Compound & Symmetry & Method & Remark & Bulk modulus B [GPa] \\
\hline
ordered AgInS1.5Te0.5 & C2 & r²SCAN & - & 52 \\
W2MnRu3 & P4/mmm & PET-OMat-S (machine-learned potential) & not the ground state & 219 \\
rhombohedral Lu6MoO12 & - & PBEsol & - & 160 \\
FeCoAl & I4mm & PBEsol & - & 166 \\
Co2Ag2CuNi & C2/m & PET-OMat-S (machine-learned potential) & - & 133 \\
ordered Ga0.2Al0.8P0.4As0.6 & I-4m2 & MACE-MPA-0 (machine-learned potential) & - & 86 \\
PdAu6In & I4/mmm & PET-OMat-S (machine-learned potential) & - & 126 \\
TiCoNi2Ge2 & P4mm & PET-OMat-S (machine-learned potential) & - & 141 \\